r2SCAN+rVV10 gives hexagonal Ni2SbSe2 (P63/mmc, No. 194) a NN Ni–Se separation of 2.40 Å and a NN Ni–Sb separation of 2.55 Å.

r2SCAN+rVV10 predicts that orthorhombic Br2Cs5S4Sb (Amm2, No. 38) has a NN Sb–S separation of 2.34 Å, a NN Cs–S separation of 3.40 Å and a NN Cs–Br separation of 3.51 Å.

r2SCAN gives monoclinic La8Mg3 (C2/m, No. 12) a NN La–Mg separation of 3.36 Å.

r2SCAN gives orthorhombic NS3Sc4 (Cmmm, No. 65) a NN Sc–N separation of 2.26 Å and a NN Sc–S separation of 2.54 Å.

r2SCAN predicts that monoclinic Au8InSi2 (C2/m, No. 12) has a NN Au–Si separation of 2.50 Å and a NN Au–In separation of 2.83 Å.

r2SCAN gives cubic Hg2MgY (Fm-3m, No. 225) a NN Mg–Hg separation of 3.09 Å and a NN Y–Hg separation of 3.09 Å.

r2SCAN predicts that monoclinic Pd5Pt5Ti2 (C2/m, No. 12) has a NN Ti–Pt separation of 2.70 Å, a NN Pt–Pt separation of 2.71 Å, a NN Ti–Pd separation of 2.71 Å and a NN Pd–Pt separation of 2.74 Å.

r2SCAN+rVV10 gives orthorhombic KPaPdTe3 (Cmcm, No. 63) a NN Pd–Te separation of 2.69 Å, a NN Pa–Te separation of 2.99 Å and a NN K–Te separation of 3.49 Å.